DFT results

Within PBEsol on HSE06 geometries, O in an interstitial position in 4H-carborundum (4H polytype, charge -1, spin 1/2, about Cs symmetry, nucleus: Si with 1 O at 1.63 Å and 3 C at 1.86 to 1.88 Å, with the most spin) (remark: this charge is never the stable one; probably depends on the cell's size; the isotropic part lacks core polarization) is found to have an isotropic ²⁹Si hyperfine coupling a of -103 MHz and an axial ²⁹Si hyperfine coupling b (A∥ = a + 2b) of -14.5 MHz.

Pd replacing Ge in zinc-blende Ge<sub>0.5</sub>Si<sub>0.5</sub> (ordered model, neutral) was studied in r2SCAN (remark: rough, as its electronic state depends on the k-points; rough, as an atom is too loosely held to be harmonic), where its on-site force constant of Pd (softest direction) equals 9.9 eV/Å², its on-site force constant of Pd (intermediate direction) equals 10.1 eV/Å² and its on-site force constant of Pd (stiffest direction) equals 15.9 eV/Å².

Within r2SCAN, vanadium (V, which isn't a vacancy) on In's site in bixbyite In2O3 in Ia-3 (on the In site with 6 O neighbours at a mean 2.19 Å, net spin 1 μB at charge +1 and 2 μB at charge 0) (remark: one charge would lose its carrier to a band; such values missed their lab check) is found to have a relaxation energy (charge +1, from the geometry of charge 0) of 0.91 eV, a Huang Rhys factor (charge +1, from the geometry of charge 0) of 17, an effective phonon energy (charge +1, along the +1/0 configuration coordinate) of 49 meV and an effective phonon energy (charge 0, along the +1/0 configuration coordinate) of 45 meV.

AlMe3 adsorbed on Si(100)-(2×1), with one OH and one H on each dimer, and every OH on the same side of the row (coverage 0.85 per nm², reacted: split into AlC2H7O (with OH from the surface, on O) and CH3 (on Si), 1 Al-C bond opened) was studied in rev-vdW-DF2//r²SCAN+rVV10 (remark: not checked against measurements; counts from the monomer, though the vapour can be largely dimers; other products may be lower), where its reactive adsorption energy from the gas (negative if exothermic) equals -1.74 eV.

Ga on Ge's site in α-quartz GeO2 in P3121 was studied in r2SCAN, where its Bader charge of the Ga atom (defect charge +3) equals 1.96 e and its Bader charge of the Ga atom (defect charge -1) equals 1.99 e.

A Ga atom (neighbours O at 1.80, 1.82 and 1.84 Å; H at 1.70 Å; nearest metal Ga at 3.11 Å; 1.7 Å from the defect) at an O vacancy holding one H (charge +1; as H on metal; the missing O was bonded to 2 Ga and 2 Zn; nearest metals Ga at 1.8 Å, Ga at 1.9 Å, Zn at 2.6 Å, Zn at 3.3 Å and Zn at 3.6 Å) in amorphous InGaZnO4 of low density (5.24 g/cm³) was studied in HSE06 on r²SCAN geometries (remark: such values missed their lab check; a learned potential made the glass), where its quadrupole coupling C_Q of ⁷¹Ga equals -20.4 MHz and its field-gradient asymmetry η equals 0.75.

Within harmonic transition-state theory on RPBE//rev-vdW-DF2, the reaction W(C2H4)F5* → WF5* + C2H4* on W(110) (remark: the saddle is mainly another motion than the bond's breaking) is found to have a log10 of the backward rate constant in s⁻¹ (300 °C, per site at unit coverages) of -0.5.

Within optB88-vdW//rev-vdW-DF2, HCO on Al/Ni-terminated NiAl(110) (remark: the same calculation in rev-vdW-DF2 missed its lab check) is found to have a formation energy (against CH4(g), H2O(g) and H2(g)) of 1.59 eV.

Within HSE06 on r²SCAN+rVV10 geometries, Hf<sub>0.5</sub>Zr<sub>0.5</sub>O<sub>2</sub>:Bi (Pca2₁, 18.8% cation-site substitution, 4.69% of O sites vacant for charge balance) (stress-free, one quasi-random Hf13Zr13Bi6O61 cell, uniform polarization reversal with the polar and spacer layers swapping roles) (remark: not checked against measurements; includes an atom's hop to another site) is found to have a switching barrier of 44.1 meV per formula unit.

Within r²SCAN+rVV10, HfCl4 adsorbed on pristine Ru(0001) (1.01 nm² cell) is found to have a shortest distance from the molecule's Hf to the surface's Ru of 2.54 Å, a shortest distance from the molecule's Cl to the surface's Ru of 2.45 Å, an elongation of the molecule's most stretched Hf-Cl bond on adsorption of 10 % and a net Bader charge of the adsorbed molecule of -0.32 e.

Within r²SCAN + T-matrix and Boltzmann transport, Ca on Ga's site in zinc-blende GaAs in F-43m (charge -1, no free-carrier scattering, 1e20 defects/cm³) (remark: this method missed its lab check on dopants that give free carriers; the defect's scattering is probably a little low) is found to have a lattice thermal conductivity at 300 K (free paths limited by boundaries to 20 nm) of 5.41 W/(m K), a lattice thermal conductivity at 300 K (free paths limited by boundaries to 100 nm) of 9.86 W/(m K) and a lattice thermal conductivity at 300 K (free paths limited by boundaries to 1000 nm) of 14.9 W/(m K).

the gas-phase reaction SiF3(Me-amd) → SiF3 + Me-amd (Me-amd: N,N'-dimethylacetamidinato) was studied in ωB97M(2)//PBE0-D3(BJ) (remark: not checked against measurements), where its bond dissociation enthalpy at 298 K equals 462.2 kJ/mol.

Within B2GP-PLYP-D3(BJ)//ωB97X-D3(BJ), dissociative ionization of gas-phase RuOF4 by electron impact to give RuF4⁺ + O + 2e⁻ (remark: not checked against measurements; a ground state's spin is unsure) is found to have a thermochemical threshold energy at 0 K of 15.47 eV.

Within harmonic transition-state theory on r²SCAN+rVV10//rev-vdW-DF2, Si(CH<sub>3</sub>)<sub>3</sub>(a) → Si(CH<sub>3</sub>)<sub>2</sub>(a) + CH<sub>3</sub>(a) on the iridium (111) surface (remark: the same calculation in rev-vdW-DF2 missed its lab check on barriers) is found to have a log10 of the forward rate constant in s⁻¹ (200 °C) of 10.6, a log10 of the forward rate constant in s⁻¹ (300 °C) of 10.9, a log10 of the forward rate constant in s⁻¹ (400 °C) of 11.2 and a log10 of the backward rate constant in s⁻¹ (300 °C, per site at unit coverages) of 4.9.

Within HSE06, Ge on Si's site next to interstitial H in alpha-quartz SiO2 in P3221 (charge 0, spin 1/2, about C1 symmetry, nucleus: O with 2 Si at 1.61 to 1.62 Å, 2.79 Å from the atom with the most spin) (remark: this charge is never the stable one) is found to have an isotropic ¹⁷O hyperfine coupling a of -63.8 MHz, an axial ¹⁷O hyperfine coupling b (A∥ = a + 2b) of -9.10 MHz, a quadrupole coupling eQVzz/h of ¹⁷O of -5.48 MHz, a field-gradient asymmetry η of 0.24, a net spin on the atom (in its Voronoi cell) of 0.083 electrons and a net s spin on the atom (in its PAW sphere) of 0.007 electrons.

O interstitial in 1:1:2 (In:Ga:Zn) amorphous In-Ga-Zn oxide (at a site where it rests at charge 0 as a peroxide ion, with O bonded to Ga at 1.94 Å, Zn at 1.98 Å, Zn at 2.24 Å, and O bonded to Zn at 2.09 Å, Zn at 2.22 Å) was studied in DD-PBE0 (remark: a learned potential made the glass; not checked against measurements, and a related check on crystals missed; a single hole may be bound too weakly; one site in one model), where its transition level below conduction band (0/-1) equals 1.06 eV, its transition level below conduction band (-1/-2) equals 2.00 eV, its transition level above valence band (0/-1) equals 2.39 eV and its transition level above valence band (-1/-2) equals 1.45 eV.

an O vacancy near an interface of the Hf<sub>0.5</sub>Zr<sub>0.5</sub>O<sub>2</sub>/SiO<sub>2</sub>/Si(001) stack (0.9 Å into the amorphous Hf0.5Zr0.5O2 from interface 3, the second interface of SiO2 with Hf0.5Zr0.5O2, at a site bonded to 1 Si + 2 Zr) was studied in TASK (remark: one site in one model; the same calculation in HSE06 missed its lab check), where its effective correlation energy U (charge 0) equals 1.65 eV.

neutral loss of NH<sub>2</sub> on electron ionization of gaseous In(NH<sub>2</sub>)<sub>3</sub> (products: In(NH<sub>2</sub>)<sub>2</sub>⁺ + NH<sub>2</sub> + 2 e⁻) was studied in CCSD(T)//ωB97X-D3(BJ) (remark: not checked against measurements), where its thermochemical threshold energy at 0 K equals 9.78 eV.

The reaction Si-O + CH3OH → Si-OCH3 + H-O of one molecule with one Si-O bond in OSG (SiCOH) with two methyl groups per three Si atoms (modeled as Si<sub>27</sub>C<sub>18</sub>O<sub>45</sub>H<sub>54</sub>) (mean over 3 typical bonds) was studied in PBE0-D3(BJ) on r²SCAN+rVV10 geometries (remark: barely checked against measurements; the glass is a bond-switching model; probably about 0.2 eV too low, to judge by coupled cluster on molecules), where its transition-state energy (relative to the free gas and the empty glass) equals 1.40 eV and its activation barrier (from the molecule's lowest state beside the bond) equals 1.85 eV.

Within r²SCAN+rVV10, a short-circuited Al(111)/wurtzite AlN(0001)/Al(111) capacitor (8 cation planes thick, fcc Al strained to fit the film, abrupt single-domain model, polarized from bottom to top, with one N moved from the film's outermost layer into the electrode at the top interface, one per 58 Å², neutral cell, planes counted from the interface that the polarization points away from) (remark: not checked against measurements; an electrode reconstructed) is found to have a defect-induced band shift relative to the Fermi level in cation plane 7 of -0.21 eV and a defect-induced band shift relative to the Fermi level in cation plane 8 of -0.23 eV.

gaseous NH2 (name: amino radical) was studied in ωB97X-D3(BJ), where its harmonic wavenumber (mode 1 of 3 in ascending order) equals 1538 cm-1, its harmonic wavenumber (mode 2 of 3 in ascending order) equals 3392 cm-1 and its harmonic wavenumber (mode 3 of 3 in ascending order) equals 3484 cm-1.

[RuF(H2O)5]²⁺ + F⁻ = [RuF2(H2O)4]⁺ + H2O in aqueous solution was studied in ωB97M-V/SMD//B3LYP-D4 with 12 explicit outer waters (remark: this method missed its lab check; the method's mean absolute error on like measurements is 1.8 log units), where its log10 of the binding constant at 25 °C equals 1.7 and its standard Gibbs energy of reaction at 25 °C equals -9.5 kJ/mol.

Sb on N's site in β-Si3N4 in P63/m (on the N site with 3 Si neighbours at a mean 1.74 Å, net spin 1 μB at charge -3 and 0 μB at charge -4) was studied in HSE06 (remark: it has rearranged away from the named sites; one charge is never the lowest (negative U); an unsure charge correction), where its transition level above valence band (-3/-4) equals 5.05 eV and its transition level below conduction band (-3/-4) equals 0.72 eV.

dissociative electron ionisation of an isolated ScF molecule (products: Sc, F⁺, 2 e⁻) was studied in ωB97M-V//ωB97X-D3(BJ) (remark: not checked against measurements; spin-contaminated), where its thermochemical threshold energy at 0 K equals 23.53 eV.

Al(N(CH<sub>3</sub>)<sub>2</sub>)I(ad) dissociation to AlI(ad) + N(CH<sub>3</sub>)<sub>2</sub>(ad) over Al<sub>3</sub>Ti(110) with Al termination was studied in harmonic transition-state theory on r²SCAN+rVV10//rev-vdW-DF2 (remark: the same calculation in rev-vdW-DF2 missed its lab check on barriers), where its log10 of the forward rate constant in s⁻¹ (200 °C) equals 2.2, its log10 of the forward rate constant in s⁻¹ (300 °C) equals 4.1, its log10 of the forward rate constant in s⁻¹ (400 °C) equals 5.5 and its log10 of the backward rate constant in s⁻¹ (300 °C, per site at unit coverages) equals 8.1.

Within rev-vdW-DF2, the dissociation of adsorbed SiH into adsorbed H and Si on Co(0001) (remark: this method missed its lab check; the saddle is mainly another motion than the bond's breaking) is found to have an activation barrier from the adsorbed reactant of 0.51 eV.

The reaction EtSH → SEt* + H* (dissociative adsorption) on bare Mo(110) (1.12 nm² cell) was studied in r²SCAN+rVV10 (remark: not checked against measurements), where its adsorption energy before reaction (negative if bound) equals -1.91 eV and its reaction energy (from the separated reactants to the product) equals -3.67 eV.

Within LAK on r²SCAN geometries, a Ga atom (neighbours O at 1.81, 1.85, 1.90 and 2.00 Å; nearest metal Ga at 2.98 Å; 2.03 Å from the defect) at an O vacancy (charge +1; the missing O was bonded to 1 In and 2 Ga; nearest metals Ga at 1.8 Å, Ga at 2.0 Å, In at 2.1 Å, Ga at 3.6 Å and Ga at 3.6 Å) in amorphous In-Ga oxide (In:Ga = 1:5) (remark: not checked against measurements; a learned potential made the glass; the isotropic part lacks core polarization; this form is never the stable one in HSE06) is found to have an isotropic ⁶⁹Ga hyperfine coupling of 36.7 MHz, a principal ⁶⁹Ga hyperfine value (smallest in size) of 29.2 MHz, a principal ⁶⁹Ga hyperfine value (middle in size) of 30.0 MHz and a principal ⁶⁹Ga hyperfine value (largest in size) of 50.8 MHz.

The reaction O-H* + HfCp2Cl2 → O-Hf(C5H5)2Cl* + HCl (HfCp2Cl2 = dichlorobis(cyclopentadienyl)hafnium) at a full inhibitor layer of (dimethylamino)trimethylsilane (bound by SiMe3(NMe2) + H* → SiC3H9* + C2H7N; 2.5 per nm²), less one molecule per cell, on a-HfO<sub>2</sub> with a surface OH coverage of 6.7 per nm² (1.19 nm² cell) was studied in HSE06-D3(BJ)//r²SCAN+rVV10 (remark: not checked against measurements; one patch of a glass that a learned potential made), where its reaction energy (from the separated reactants to the separated products) equals -0.14 eV.

Within r²SCAN+rVV10 with HSE06 band edges, O in an interstitial position in ordered In<sub>0.75</sub>Al<sub>0.25</sub>As in P-43m (an ordered alloy) (remark: a lower state may be missing) is found to have an only stable charge of 0.00 e.

Within optB88-vdW//rev-vdW-DF2, the reaction CH3CH2CH2* → CH3CH2CH* + H* on Si-terminated Mo3Si(110) (remark: not checked against measurements) is found to have a reaction energy (each species adsorbed separately) of 0.74 eV.

Within r²SCAN+rVV10, H on Se's site in free-standing monolayer 1T-SnSe2 (remark: a shallow level, mostly set by the cell's size; depends on the cell's size; such values missed their lab check) is found to have a transition level above valence band (+1/0) of 0.79 eV, a transition level below conduction band (+1/0) of 0.32 eV and a transition level relative to the vacuum level (+1/0) of -5.55 eV.